Computed values

crystal; case; theory; Mn dopant magnetic moment [Bohr magnetons]
manganese at a Σ5 coincidence-site-lattice symmetric tilt boundary in fcc Cu, (310) plane and [001] tilt axis; substitutional at Cu site, 2.47 solute atoms/nm²; DFT (LDA); 3.76